BeNaP [P213]
functional: r2SCAN+rVV10
calculated E_gap: 1.72 eV

Pb2IF3 [Cmcm]
functional: DD-r2SCANH with spin-orbit coupling
calculated E_gap: 4.35 eV

K2Li3InTe4 [Pmc21]
functional: HSEsol
calculated E_gap: 2.36 eV

AgCs3Se [Pnma]
functional: HSE06 hybrid DFT
calculated E_gap: 1.97 eV

CdCl2-type ZnBr2 [R-3m]
functional: r2SCAN meta-GGA
calculated E_gap: 3.79 eV

lithium zinc orthosilicate [P-42m]
functional: r2SCAN meta-GGA
calculated E_gap: 4.16 eV

magnesium aluminium oxide [R3m]
functional: HSE06 hybrid DFT
calculated E_gap: 6.53 eV

WTlCsO4 [Pnma]
functional: HSEsol
calculated E_gap: 4.81 eV